Task: estimate the vdW-DF-cx result for RbLiCrO4 [P31c].
Answer: calculated band gap 2.96 eV

Task: estimate the HSE06+D3(BJ) result for Hf4TaS9Te [P3m1].
Answer: calculated band gap 0.00 eV

Q: What does r²SCAN+rVV10 give for trigonal Sn2PtSe6 [P-3m1, No. 164] (on the lattice of Sn2PtS6) (remark: doubtful: the gap is so narrow that the bands may be crossed or inverted)?
A: The calculated band gap is 0.09 eV.

Task: estimate the HSE06 hybrid DFT result for trigonal Mg6Ag2Ga [P-3m1, No. 164].
Answer: calculated band gap 0.00 eV